Calculated properties

Q: What does r2SCAN give for a self-trapped hole in SnGa5La3O14 (space group #150) (remark: By its imaginary polar vibration the perfect crystal would distort at 0 K, and these numbers are for the undistorted form)?
A: The self-trapping energy is 0.78 eV, the E_t − E_v is 2.13 eV, the lattice distortion energy is 1.30 eV and the migration barrier is 0.33 eV.

Q: What does r2SCAN+rVV10 with HSE06 band edges give for the Te self-interstitial in 3R-molybdenum ditelluride (remark: further charges may be stable)?
A: The number of singly occupied orbitals in the +2 charge state is 0.00, the number of singly occupied orbitals in the 0 charge state is 0.00 and the number of singly occupied orbitals in the -1 charge state is 1.

Task: estimate the PBE0 result for S on O's site next to interstitial F in monoclinic HfO2 (space group P21/c) (remark: S_O–F_i can rearrange into a lower defect; F_i can rearrange into a lower defect).
Answer: binding energy E_b for (S(O)–F(i))¹⁺ from S(O)²⁺ + F(i)¹⁻ (positive means attraction) 1.96 eV and binding energy E_b for (S(O)–F(i))¹⁻ from S(O)⁰ + F(i)¹⁻ (positive means attraction) 0.53 eV

Q: What does r2SCAN+rVV10 with HSE06 band edges give for La on Sr's site in SrCa2Te3 (space group Immm) (in the growth that favours it most) (remark: further charges may be stable)?
A: The E_form at the VBM (q = +1) is -1.73 eV.

Q: What does r2SCAN give for the (101) surface of Sr3SiO5 (space group P4/ncc) (ending in half a plane of O over O)?
A: The filled surface-state position with respect to the VB maximum is 0.45 eV, the surface LUMO depth below the bulk conduction band minimum is 1.12 eV and the directionally averaged tensile surface stress is 0.6 N/m.

Task: estimate the r2SCAN result for the (101) D022 Ga3Hf surface (outermost layer Ga, subsurface Hf).
Answer: work function Φ 4.45 eV

Q: What does r2SCAN give for the (100) V2YLaO8 surface (space group #119) (outermost layer 2 O, subsurface LaYV2O4)?
A: The filled surface-state position with respect to the VB maximum is 0.40 eV and the directionally averaged tensile surface stress is 1.2 N/m.

Task: estimate the r2SCAN result for Cu and Ni on each other's sites in NiCu4Si2S7 (space group #1) (charge: 0).
Answer: formation energy of a pair of neighbouring anti-site defects 0.16 eV

Task: estimate the r2SCAN+rVV10 result for the (100) InSr3O surface (space group #221) (outermost layer SrIn, subsurface Sr2O).
Answer: work function Φ 2.90 eV

Q: What does r2SCAN with HSE06 band edges give for a Li vacancy in Li6HoB3O9 (space group #14) (Wyckoff position 4e at (0.43, 0.0, 0.32)) (remark: further charges may be stable)?
A: The number of singly occupied orbitals in the 0 charge state is 1 and the number of singly occupied orbitals in the -1 charge state is 0.00.

Task: estimate the r2SCAN with HSE06 band edges result for the Li interstitial in smithsonite (zinc carbonate) (under the most favorable growth conditions for the defect) (remark: further charges may be stable).
Answer: formation energy ΔE_f with the Fermi level at the center of the bandgap 1.91 eV

Task: estimate the PBE0 result for the F-Si pair (F(O)–Si(Zn)) in wurtzite zinc(II) oxide (space group #186) (remark: F_O–Si_Zn(+1) has rearranged away from the named sites; at or just beyond a band edge in HSE06).
Answer: trap level E_t − E_v (3+/1+) 3.00 eV and trap depth E_c − E_t (3+/1+) 0.21 eV

Q: What does r2SCAN give for the (011) WVTa surface (space group #74) (outermost layer V2W, subsurface Ta)?
A: The work function Φ is 4.87 eV.

Task: estimate the r2SCAN result for B and V on each other's sites in V3B2 (space group P4/mbm) (charge: 0) (remark: ends as another defect, in which an exchanged atom lies far from the site that it was given).
Answer: formation energy of a pair of neighbouring anti-site defects 5.56 eV

Q: What does r2SCAN give for the (100) surface of LaCo5P3 (space group Cmcm) (ending in LaCo5P3 over LaCo5P3)?
A: The surface formation energy is 1.95 J/m².

Q: What does r2SCAN+rVV10 with HSE06 band edges give for Si on Ga's site in AgMg2GaTe4 (space group I-42m)?
A: The trap level E_t − E_v (1+/0) is 1.58 eV, the trap depth E_c − E_t (1+/0) is 0.60 eV, the trap level E_t − E_v (0/1-) is 1.72 eV and the trap depth E_c − E_t (0/1-) is 0.46 eV.